Simulation summary

GeSi3O8 (Immm, orthorhombic), (0 0 1) surface plane, 9.1 Å film by DFT-LDA -> VBM depth below vacuum 7.79 eV
hexagonal lanthanum oxide (P-3m1, trigonal), (0001) surface plane, 6.2 Å film by DFT (PBE) -> VBM depth below vacuum 5.61 eV
SrAgAs (P6_3/mmc, hexagonal), (11-20) surface plane, 4.4 Å film by revPBE+D3(BJ) -> VBM depth below vacuum 3.66 eV
α-quartz silica, (0001) surface plane, 11.0 Å film by RPBE -> VBM depth below vacuum 8.27 eV; vs expt.: SiO2 (amorphous): ionisation energy 9.4 eV